With PET-OMat-S (machine-learned potential), we obtain for Hf3Co4Ni2Si6 in Fmmm a Voigt–Reuss–Hill shear modulus of 87.46 GPa, a Hill Young's modulus E<sub>H</sub> of 226.0 GPa, a total energy with respect to the F222-ordered phase of -5.535 meV per atom, a VRH Poisson's ratio of 0.292, a longitudinal acoustic velocity (polycrystalline average) of 5.841 km s⁻¹ and an aggregate shear-wave velocity V<sub>S</sub> of 3.166 km s⁻¹.
With MACE-MPA-0 (machine-learned potential), we obtain for B2NP in Cm a Voigt–Reuss–Hill shear modulus of 104.7 GPa, a Hill Young's modulus E<sub>H</sub> of 265.8 GPa, a VRH Poisson's ratio of 0.269, a calculated Vickers hardness (empirical relation) of 15.81 GPa, a longitudinal acoustic velocity (polycrystalline average) of 10.32 km s⁻¹ and an aggregate shear-wave velocity V<sub>S</sub> of 5.797 km s⁻¹.
Calculations on B2 IrAl in Pm-3m with DFT (LDA) yield a Voigt–Reuss–Hill shear modulus of 104.3 GPa, a Hill Young's modulus E<sub>H</sub> of 276.3 GPa, a C11 of 348.7 GPa, a C12 of 220.0 GPa and a C44 of 144.1 GPa.
Calculations on Co2 Ge1 Pt2 Si1 in P3m1 with PET-OMat-S (machine-learned potential) yield a Voigt–Reuss–Hill shear modulus of 51.85 GPa, a Hill Young's modulus E<sub>H</sub> of 140.1 GPa, a C11 of 261.9 GPa, a C12 of 150.6 GPa, a C13 of 125.5 GPa and a C33 of 158.2 GPa.